Calculated properties

| Crystal | Symmetry | Theory | Theoretical minimum direct band gap [eV] | Modulus of rigidity (Hill average) [GPa] | Young's modulus (Voigt–Reuss–Hill average) [GPa] | Elastic stiffness coefficient c11 [GPa] | Elastic stiffness coefficient c12 [GPa] | Elastic stiffness coefficient c13 [GPa] |
|---|---|---|---|---|---|---|---|---|
| NaAlI4 (sodium tetraiodoaluminate) | I-4 | HSE06 hybrid DFT | 4.995 | 0.99 | 2.68 | 4.04 | 1.88 | 3.22 |